When butyltrihydroxysilane adsorbed on a-Si<sub>3</sub>N<sub>4</sub> with 4.3 NH<sub>2</sub>/nm² and 4.3 NH/nm² (surface cell area 1.16 nm²) is calculated with transition-state theory on r2SCAN+rVV10 (remark: not checked against measurements; one patch of a glass that a learned potential made; the slab has a lower form), the Arrhenius desorption activation energy of the intact molecule at 250 °C is 1.34 eV, the log10 of the pre-exponential factor for molecular desorption in s⁻¹ at 250 °C is 20.2, the log10 of the rate coefficient for molecular desorption in s⁻¹ at 150 °C is 4.1, the log10 of the rate coefficient for molecular desorption in s⁻¹ at 250 °C is 7.2, the log10 of the rate coefficient for molecular desorption in s⁻¹ at 350 °C is 9.3 and the log10 of the rate coefficient for molecular desorption in s⁻¹ at 450 °C is 10.8. When Mo(CO)6 adsorbed on a full inhibitor layer of benzenethiol (bound by PhSH + OH* → C6H5S* + H2O; 2.7 per nm²) on amorphous Al<sub>2</sub>O<sub>3</sub> with 7.2×10¹⁴ OH/cm² (surface cell area 1.11 nm²) is calculated with transition-state theory on r2SCAN+rVV10 (remark: not checked against measurements; one patch of a glass that a learned potential made; the slab has a lower form; with estimated vibrations), the Arrhenius desorption activation energy of the intact molecule at 250 °C is 0.76 eV, the log10 of the pre-exponential factor for molecular desorption in s⁻¹ at 250 °C is 16.4, the log10 of the rate coefficient for molecular desorption in s⁻¹ at 150 °C is 7.4, the log10 of the rate coefficient for molecular desorption in s⁻¹ at 250 °C is 9.1 and the log10 of the rate coefficient for molecular desorption in s⁻¹ at 350 °C is 10.3. When bis(cyclopentadienyl)dihydridomolybdenum adsorbed on a full inhibitor layer of (dimethylamino)trimethylsilane (bound by SiMe3(NMe2) → SiC5H14N* + ½ H2; 2.0 per nm²), less one molecule per cell, on bare W(110) slab (surface cell area 1.48 nm²) is calculated with transition-state theory on r2SCAN+rVV10 (remark: not checked against measurements; with estimated vibrations), the Arrhenius desorption activation energy of the intact molecule at 250 °C is 4.59 eV, the log10 of the pre-exponential factor for molecular desorption in s⁻¹ at 250 °C is 17.9, the log10 of the rate coefficient for molecular desorption in s⁻¹ at 150 °C is -36.7, the log10 of the rate coefficient for molecular desorption in s⁻¹ at 250 °C is -26.3 and the log10 of the rate coefficient for molecular desorption in s⁻¹ at 350 °C is -19.2. We ran transition-state theory on r2SCAN+rVV10 on RuO4 adsorbed on a full inhibitor layer of benzenethiol (bound by PhSH → C6H5* + S* + ½ H2; 1.9 per nm²) on bare Ru(0001) slab (surface cell area 1.57 nm²) (remark: not checked against measurements; the inhibitors move aside, over an unknown barrier; with estimated vibrations) and found that its Arrhenius desorption activation energy of the intact molecule at 250 °C is 2.96 eV, its log10 of the pre-exponential factor for molecular desorption in s⁻¹ at 250 °C is 17.7, its log10 of the rate coefficient for molecular desorption in s⁻¹ at 150 °C is -17.5, its log10 of the rate coefficient for molecular desorption in s⁻¹ at 250 °C is -10.8 and its log10 of the rate coefficient for molecular desorption in s⁻¹ at 350 °C is -6.2. We ran transition-state theory on HSE06-D3(BJ)//r2SCAN+rVV10 on GeCl4 adsorbed on NH<sub>2</sub>/OH/NH-terminated amorphous Si<sub>2</sub>N<sub>2</sub>O (1.7, 3.4 and 3.4 groups/nm², respectively) (surface cell area 1.18 nm²) (remark: not checked against measurements; includes a surface proton's move; one patch of a glass that a learned potential made; the slab has a lower form) and found that its Arrhenius desorption activation energy of the intact molecule at 250 °C is 0.70 eV, its log10 of the rate coefficient for molecular desorption in s⁻¹ at 150 °C is 9.2, its log10 of the rate coefficient for molecular desorption in s⁻¹ at 250 °C is 10.8, its log10 of the rate coefficient for molecular desorption in s⁻¹ at 350 °C is 11.9 and its log10 of the rate coefficient for molecular desorption in s⁻¹ at 450 °C is 12.7. When bis(ethylcyclopentadienyl)ruthenium adsorbed on a full inhibitor layer of pyrrole (bound by pyrrole → C4H4N* + ½ H2; 4.0 per nm²) on bare Cu(111) (1.48 nm² cell) is calculated with transition-state theory on rev-vdW-DF2//r2SCAN+rVV10 (remark: not checked against measurements; with estimated vibrations), the Arrhenius desorption activation energy of the intact molecule at 250 °C is 0.81 eV, the log10 of the rate coefficient for molecular desorption in s⁻¹ at 150 °C is 8.5, the log10 of the rate coefficient for molecular desorption in s⁻¹ at 250 °C is 10.4 and the log10 of the rate coefficient for molecular desorption in s⁻¹ at 350 °C is 11.7. When RuO4 adsorbed on bare a-HfO<sub>2</sub> (surface cell area 1.19 nm²) is calculated with transition-state theory on optB88-vdW//r2SCAN+rVV10 (remark: not checked against measurements; one patch of a glass that a learned potential made), the Arrhenius desorption activation energy of the intact molecule at 250 °C is 1.23 eV, the log10 of the rate coefficient for molecular desorption in s⁻¹ at 150 °C is 2.5, the log10 of the rate coefficient for molecular desorption in s⁻¹ at 250 °C is 5.3, the log10 of the rate coefficient for molecular desorption in s⁻¹ at 350 °C is 7.2 and the log10 of the rate coefficient for molecular desorption in s⁻¹ at 450 °C is 8.5. When bis(ethylcyclopentadienyl)ruthenium adsorbed on a full inhibitor layer of butylphosphonic acid (bound by BuPO3H2 + OH* → PC4H10O3* + H2O; 3.4 per nm²) on amorphous SiO2 with 4.1 OH per nm² (1.45 nm² cell) is calculated with transition-state theory on rev-vdW-DF2//r2SCAN+rVV10 (remark: not checked against measurements; one patch of a glass that a learned potential made; the slab has a lower form; with estimated vibrations), the Arrhenius desorption activation energy of the intact molecule at 250 °C is 0.60 eV, the log10 of the rate coefficient for molecular desorption in s⁻¹ at 150 °C is 11.1 and the log10 of the rate coefficient for molecular desorption in s⁻¹ at 250 °C is 12.5. We ran transition-state theory on optB88-vdW//r2SCAN+rVV10 on bis(ethylcyclopentadienyl)ruthenium adsorbed on a full inhibitor layer of acetylacetone (enol) (bound by Hacac + OH* → C5H7O2* + H2O; 3.1 per nm²), less one molecule per cell, on amorphous Ta<sub>2</sub>O<sub>5</sub> with 4.7×10¹⁴ OH/cm² (surface cell area 1.27 nm²) (remark: not checked against measurements; one patch of a glass that a learned potential made; the slab has a lower form; with estimated vibrations) and found that its Arrhenius desorption activation energy of the intact molecule at 250 °C is 1.26 eV, its log10 of the rate coefficient for molecular desorption in s⁻¹ at 150 °C is 3.2, its log10 of the rate coefficient for molecular desorption in s⁻¹ at 250 °C is 6.1 and its log10 of the rate coefficient for molecular desorption in s⁻¹ at 350 °C is 8.0. When isopropoxodimethylaluminium adsorbed on Cu<sub>2</sub>O(100) with 5.6 bridging OH/nm² (model of native copper oxide) (surface cell area 1.43 nm²) is calculated with transition-state theory on r2SCAN+rVV10 (remark: not checked against measurements; includes a rearrangement of the surface), the Arrhenius desorption activation energy of the intact molecule at 250 °C is 1.81 eV, the log10 of the pre-exponential factor for molecular desorption in s⁻¹ at 250 °C is 20.0, the log10 of the rate coefficient for molecular desorption in s⁻¹ at 150 °C is -1.5, the log10 of the rate coefficient for molecular desorption in s⁻¹ at 250 °C is 2.6, the log10 of the rate coefficient for molecular desorption in s⁻¹ at 350 °C is 5.4 and the log10 of the rate coefficient for molecular desorption in s⁻¹ at 450 °C is 7.4. When MoCl5 adsorbed on a full inhibitor layer of trimethoxy(phenyl)silane (bound by SiPh(OMe)3 → SiC9H13O3* + ½ H2; 1.3 per nm²) on bare Mo(110) (1.54 nm² cell) is calculated with transition-state theory on r2SCAN+rVV10 (remark: not checked against measurements; with estimated vibrations), the Arrhenius desorption activation energy of the intact molecule at 400 °C is 4.09 eV, the log10 of the pre-exponential factor for molecular desorption in s⁻¹ at 400 °C is 18.1, the log10 of the rate coefficient for molecular desorption in s⁻¹ at 250 °C is -21.4, the log10 of the rate coefficient for molecular desorption in s⁻¹ at 400 °C is -12.6 and the log10 of the rate coefficient for molecular desorption in s⁻¹ at 550 °C is -7.0. When RuO4 adsorbed on a full inhibitor layer of ethanol (bound by EtOH → C2H5O* + ½ H2; 6.7 per nm²), less one molecule per cell, on clean TiN(100) surface (surface cell area 1.78 nm²) is calculated with transition-state theory on r2SCAN+rVV10 (remark: not checked against measurements; with estimated vibrations), the Arrhenius desorption activation energy of the intact molecule at 250 °C is 6.64 eV, the log10 of the pre-exponential factor for molecular desorption in s⁻¹ at 250 °C is 17.8, the log10 of the rate coefficient for molecular desorption in s⁻¹ at 150 °C is -61.3, the log10 of the rate coefficient for molecular desorption in s⁻¹ at 250 °C is -46.2 and the log10 of the rate coefficient for molecular desorption in s⁻¹ at 350 °C is -35.9.